DFT results

Crystal & Space group & Case & Theory & Closest strontium–phosphorus distance, charge state +2 [Å] & off-center distance of the Sr dopant, charge state +2 [Å] & Closest strontium–phosphorus distance, charge state 0 [Å] & off-center distance of the Sr dopant, charge state 0 [Å] & Closest strontium–phosphorus distance, charge state -1 [Å] & off-center distance of the Sr dopant, charge state -1 [Å] \\
\hline
indium aluminum phosphide InAl$_{3}$P$_{4}$ & #215 & point defect $\mathrm{Sr_{In}}$, an ordered alloy & DFT (r2SCAN) & 2.91 & 0.79 & 2.78 & 0.34 & 2.79 & 0.05 \\